Calculated properties

- freestanding (111)-oriented HfO2 thin film 2 cation layers thick, cut from the ferroelectric orthorhombic Pca2_1 phase, polar axis: c, adsorbates: none: r²SCAN on r²SCAN+rVV10 geometries (remark: not checked against measurements) E(parent bulk) − E(monoclinic P21/c bulk) 61.7 meV per cation, vacuum level step across the film (positive-polarization side minus negative-polarization side) -0.83 eV
- a free-standing (001) film of 8 cation layers cut from polar orthorhombic (Pca21) Hf0.5Zr0.5O2, polar axis c, Hf and Zr in alternate planes, in-plane lattice relaxed, with areas as cut, bare, faces named by its polarization as cut: PBEsol on r²SCAN+rVV10 geometries (remark: not checked against measurements) E(parent bulk) − E(monoclinic P21/c bulk) 55.8 meV per cation
- t-ZrO2 (001) slab in vacuum (P42/nmc, 6 cation layers), H2O adsorbed on both surfaces at 2 per 26 Å² each, indexed to lattice parameters 3.6, 3.6 and 5.2 Å: LDA on r²SCAN+rVV10 geometries (remark: not checked against measurements) E(parent bulk) − E(monoclinic P21/c bulk) 54.7 meV per cation